bare Ru(0001), reaction [C2H5O]* + Hf(MeCp)2Me(OMe) → Me* + [C2H5O]Hf(MeCp)2(OMe) (Hf(MeCp)2Me(OMe) = methoxo(methyl)bis(methylcyclopentadienyl)hafnium) at a full inhibitor layer of ethanol (bound by EtOH → C2H5O* + ½ H2; 5.7 per nm²), less one molecule per cell,, 1.57 nm² cell, gas at 10 Pa by transition-state theory on r2SCAN+rVV10 (remark: not checked against measurements; an unconfirmed saddle; the separated products may be too high; with estimated vibrations) => log10 of the net rate per site in s⁻¹, ignoring competing reactions (150 °C) -11.2, log10 of the net rate per site in s⁻¹, ignoring competing reactions (250 °C) -9.9, log10 of the net rate per site in s⁻¹, ignoring competing reactions (350 °C) -9.0
model of the native oxide film on cobalt, wurtzite CoO(0001) with bridging OH at a surface density of 5.7 nm⁻², reaction O-H* + Ru(EtCp)2 → O-Ru(EtCp)* + EtCpH (Ru(EtCp)2 = bis(ethylcyclopentadienyl)ruthenium) at a full inhibitor layer of acetic acid (bound by AcOH + OH* → C2H3O2* + H2O; 5.7 per nm²), less one molecule per cell,, lateral cell area 1.40 nm², under 10 Pa of gas by transition-state theory on r2SCAN+rVV10 (remark: not checked against measurements; from a constrained structure, not a true saddle; with estimated vibrations) => log10 of the net rate per site in s⁻¹, ignoring competing reactions (150 °C) -32.7, log10 of the net rate per site in s⁻¹, ignoring competing reactions (250 °C) -26.7, log10 of the net rate per site in s⁻¹, ignoring competing reactions (350 °C) -22.5